{"compound": "largely disordered V3Sr/Al2O3, interfacial oxygen 7 nm⁻²", "method": "r2SCAN with HSE06 band edges", "remark": "a learned potential made the glass; doubtful", "p-type Schottky barrier [eV]": 5.236}
{"compound": "crystalline Zr/Al2O3", "method": "r²SCAN", "remark": "a learned potential made the glass", "work function of the separated electrode [eV]": 3.921, "unrelaxed W_sep [J/m^2]": 3.909}
{"compound": "ScGe(010) on top of BeO2H2(011)", "method": "r2SCAN+rVV10 with HSE06 band edges", "remark": "this method failed a lab check: a barrier's change between two metals on one substrate", "n-type Schottky barrier [eV]": 1.59, "p-type Schottky barrier [eV]": 6.01}
{"compound": "ZnSe(110)/GaP(110) junction", "method": "HSE06", "ΔEv (film relative to the substrate) [eV]": -0.47}
{"compound": "PtCoO2(0001) on top of Sb2S3(101)", "method": "r2SCAN+rVV10 with HSE06 band edges", "remark": "this method failed a lab check: a barrier's change between two metals on one substrate", "n-type Schottky barrier [eV]": 1.18, "p-type Schottky barrier [eV]": 0.61}
{"compound": "Li(110) deposited on ScTe(10-11)", "method": "r2SCAN+rVV10", "work of separation (WoS) [J/m^2]": 1.22, "shortest interatomic distance across the interface [Å]": 2.71, "contact potential difference (CPD) [eV]": -0.31}
{"compound": "Cr(110)–tetragonal zirconia-type HfO2(101) interface", "method": "r2SCAN+rVV10", "remark": "this method failed a lab check: a work of adhesion's change between two substrates", "interfacial cleavage energy [J/m^2]": 2.03, "metal–substrate work of adhesion Wa (not exceeding 2σ_metal) [J/m^2]": 2.03, "contact angle (CA) [°]": 111}
{"compound": "Fd-3m ZrW2(110) on F-43m GaP(110)", "method": "r2SCAN+rVV10 with HSE06 band edges", "remark": "this method failed a lab check: a barrier's change between two metals on one substrate", "n-type Schottky barrier [eV]": 1.58, "p-type Schottky barrier [eV]": 0.63}
{"compound": "HfS3(001)/GeSb2Te4(0001) junction", "method": "r2SCAN+rVV10 with HSE06 band edges", "ΔEv (film relative to the substrate) [eV]": -2.04}
{"compound": "NbC/diamond(110) stack", "method": "r2SCAN with HSE06 band edges", "remark": "this method failed its lab check", "n-type Schottky barrier [eV]": 4.37, "p-type Schottky barrier [eV]": 0.93}
{"compound": "P41212 Ti5Si4(001) on Fm-3m PbSe(100)", "method": "r2SCAN+rVV10", "remark": "this method failed a lab check: work of separation", "work of separation (WoS) [J/m^2]": 1.70}
{"compound": "CuCl(110) deposited on cubic ZnS(110)", "method": "r2SCAN+rVV10", "interfacial separation energy per unit area [J/m^2]": 0.87, "shortest interatomic distance across the interface [Å]": 2.18, "potential energy step across the interfacial dipole layer [eV]": -0.02}
{"compound": "amorphous Sc0.7Ca0.3O1.35 on 4H-SiC", "method": "r2SCAN with hybrid band edges", "remark": "a learned potential made the glass; this method failed a lab check: barrier for electrons", "conduction-band offset ΔEc (insulator relative to the semiconductor) [eV]": -0.107}
{"compound": "BaMg2As2(0001)/RbTmO2(0001) junction", "method": "r2SCAN+rVV10 with HSE06 band edges", "remark": "4f levels left out", "ΔEv (film relative to the substrate) [eV]": -0.81, "ΔEc (film relative to the substrate) [eV]": -4.36}
{"compound": "CuAlTe2(103)/AgGaSe2(103) junction", "method": "HSE06", "remark": "not checked against measurements", "ΔEv (film relative to the substrate) [eV]": 0.67, "ΔEc (film relative to the substrate) [eV]": 1.38}
{"compound": "PtSn2/SiGe(110) stack", "method": "r2SCAN with HSE06 band edges", "remark": "this method failed its lab check", "n-type Schottky barrier [eV]": 0.79, "p-type Schottky barrier [eV]": 0.24}
{"compound": "Ag(111) on O-ended PtCoO2(0001) (delafossite structure)", "method": "r2SCAN+rVV10", "interfacial cleavage energy [J/m^2]": 2.50, "metal–substrate work of adhesion Wa (not exceeding 2σ_metal) [J/m^2]": 2.48, "contact angle (CA) [°]": 0, "interfacial spacing d [Å]": 2.09}
{"compound": "Cu2CdSnTe4(103)/CrN(100) junction", "method": "r2SCAN+rVV10 with HSE06 band edges", "ΔEv (film relative to the substrate) [eV]": 0.70, "ΔEc (film relative to the substrate) [eV]": -0.40}
{"compound": "P4/mmm PdHg(110) on I-42d CuInSe2(110)", "method": "r2SCAN+rVV10", "remark": "this method failed a lab check: work of separation", "work of separation (WoS) [J/m^2]": 0.89}
{"compound": "ScAlN2(110) [wurtzite (10-10)]/InAs(110) junction", "method": "r2SCAN+rVV10 with HSE06 band edges", "ΔEv (film relative to the substrate) [eV]": -2.02, "ΔEc (film relative to the substrate) [eV]": 1.90}
{"compound": "Cmcm ZrSi2(010) on Fd-3m La2Hf2O7(110)", "method": "r2SCAN+rVV10 with HSE06 band edges", "remark": "this method failed a lab check: a barrier's change between two metals on one substrate", "n-type Schottky barrier [eV]": 2.10, "p-type Schottky barrier [eV]": 3.81}
{"compound": "Ru5Si3(010) deposited on PaAs2(001)", "method": "r2SCAN+rVV10", "work of separation (WoS) [J/m^2]": 2.75, "shortest interatomic distance across the interface [Å]": 2.47, "contact potential difference (CPD) [eV]": 0.01}
{"compound": "CaF2(110) deposited on CaTiO3(001)", "method": "r2SCAN+rVV10", "work of separation (WoS) [J/m^2]": 1.02, "shortest interatomic distance across the interface [Å]": 2.26, "dipole potential step across the interface [eV]": -0.66}
{"compound": "crystalline TiW/Al2O3, interfacial oxygen 2 nm⁻²", "method": "r²SCAN", "remark": "a learned potential made the glass", "work function of the separated electrode [eV]": 4.524, "unrelaxed W_sep [J/m^2]": 2.941}
{"compound": "Pnma Ru2Si(001) on Pm-3m PbTiO3(100)", "method": "r2SCAN+rVV10", "shortest interatomic distance across the interface [Å]": 1.78, "dipole potential step across the interface [eV]": 0.59}
{"compound": "largely disordered IrSc/Al2O3, interfacial oxygen 7 nm⁻²", "method": "r²SCAN", "remark": "a learned potential made the glass; this method failed its lab check", "effective gate work function φm,eff [eV]": 3.787}
{"compound": "Fm-3m KCl(100) on I-42m Cu2CdGeTe4(001)", "method": "r2SCAN+rVV10 with HSE06 band edges", "ΔEv (film relative to the substrate) [eV]": -3.29, "ΔEc (film relative to the substrate) [eV]": 2.78}
{"compound": "Pd3Sr/SiO2", "method": "r2SCAN with HSE06 band edges", "remark": "a learned potential made the glass; doubtful", "p-type Schottky barrier [eV]": 5.803}
{"compound": "crystalline Zr3TaC4/Al2O3, interfacial oxygen 4.5 nm⁻²", "method": "r2SCAN with HSE06 band edges", "remark": "a learned potential made the glass; doubtful", "p-type Schottky barrier [eV]": 4.68}
{"compound": "CoSi/6H-SiC(0001) stack", "observed": "CoSi on SiC (α): Schottky barrier for electrons = 1.05 eV (n-type, polycrystalline silicide contact)", "method": "r2SCAN with HSE06 band edges", "remark": "this method failed its lab check", "n-type Schottky barrier [eV]": 0.98, "p-type Schottky barrier [eV]": 1.93}
{"compound": "Sb(01-12)–1L PtSe2 interface", "method": "r2SCAN+rVV10 with HSE06 band edges", "remark": "this method failed a lab check: a barrier's change between two contacts, against spectra", "n-type Schottky barrier [eV]": 0.626, "p-type Schottky barrier [eV]": 1.116}
{"compound": "Fm-3m Pt(100) on Fm-3m MgO(100)", "method": "r2SCAN+rVV10", "remark": "this method failed a lab check: work of separation", "work of separation (WoS) [J/m^2]": 1.09}